Computed values

formula  symmetry  theory  result
Fr2SiS3  C2/m, No. 12  r2SCAN+rVV10  E_form -1.3 eV atom⁻¹
Ir2Pd3  R-3m  DFT (r2SCAN)  calculated Eg 0.0 eV
Ca2CuSn3  Pmm2, No. 25  DFT (r2SCAN)  DOS at the Fermi level 0.29 per eV per atom
V5MoRu4  P4/mmm, No. 123  DFT (r2SCAN)  optical dielectric constant (real part, 633 nm) 5.5; imaginary relative permittivity (2nk) at 633 nm 36
Ti2TaZn6  P6/mmm, No. 191  DFT (r2SCAN)  plasma energy 3.00 eV; RMS Fermi velocity 3.05 ×10⁵ m/s; product of resistivity and mean free path 17.8 ×10⁻¹⁶ Ω m²; minimum plasma frequency 2.01 eV; largest principal value of ωp 4.35 eV; ρλ along the most favorable axis 8.97 ×10⁻¹⁶ Ω m²
Ba2Pd3Zn  Pmm2, No. 25  DFT (r2SCAN)  elastic tensor component C11 64.5 GPa; elastic tensor component C12 32.1 GPa; elastic tensor component C13 33.0 GPa; elastic tensor component C22 92.6 GPa; elastic tensor component C23 58.8 GPa; elastic tensor component C33 93.3 GPa
YbIn2Se4  Cccm, No. 66  r2SCAN+rVV10  selenium 4p occupation number per atom 4.5; occupied Se 4p band center relative to the valence band maximum -3.82 eV
MgMoF5  C2/c  r2SCAN+U  n-type DOS effective mass 7.2 m_0; effective conduction band density of states (300 K) 4.8e+20 cm⁻³; gap to the next-higher conduction band in the same spin channel 0.25 eV; hole effective mass 22 m_0; m*_DOS,h 17 m_0; hole effective density of states (Nv) at 300 K 1.7e+21 cm⁻³
Sr2Pd3PtSi4  P-4m2, No. 115  DFT (r2SCAN)  optical dielectric constant (real part, 633 nm) -11; imaginary relative permittivity (2nk) at 633 nm 10
Cs2TiCu2Po4  C222, No. 21  r2SCAN+rVV10  shortest Cu–Po distance 2.69 Å; shortest Ti–Po distance 2.71 Å; shortest Cs–Po distance 3.91 Å
LaZnGaAl2  I-4m2, No. 119  DFT (r2SCAN)  optical dielectric constant (real part, 633 nm) 0.20; imaginary relative permittivity (2nk) at 633 nm 30
ScPdAgIn  F-43m, No. 216  DFT (r2SCAN)  G-modulus 34.3 GPa; Young's modulus of elasticity 93.4 GPa; transverse contraction ratio 0.36; D_calc 8.51 g/cm³; bulk modulus of elasticity 113 GPa; universal anisotropy index A^U 3.1
YMg4Pt  Pmma  DFT (r2SCAN)  ε″ (interband, 3 eV) 7.7; ε″ (interband, 5 eV) 4.6
Ti2RhC  R-3m, No. 166  DFT (r2SCAN)  electric field gradient (EFG) Vzz at titanium nuclei -0.01 ×10²¹ V/m²; electric field gradient (EFG) Vzz at rhodium nuclei 7.85 ×10²¹ V/m²; rhodium electric field gradient (EFG) asymmetry parameter 0.00; electric field gradient (EFG) Vzz at carbon nuclei 0.17 ×10²¹ V/m²; carbon electric field gradient (EFG) asymmetry parameter 0.00
LaNb2Ir2  I4/mmm  DFT (r2SCAN)  average interband ε₂ between 800 and 2500 nm 22
ordered CuAlSe1.5S0.5  C2, No. 5  DFT (r2SCAN)  copper 3d occupation number per atom 9.8; occupied Cu 3d band center relative to the valence band maximum -1.60 eV; aluminum 3p occupation number per atom 1.6; selenium 4p occupation number per atom 4.7; occupied Se 4p band center relative to the valence band maximum -3.78 eV; sulfur 3p occupation number per atom 4.8